Simulation summary

1. Mg₂PbS₃ in P3̄m1, no. 164, biaxial ε∥ = +2%, (0001) plane: PBEsol+D3(BJ) calculated smallest direct gap 1.574 eV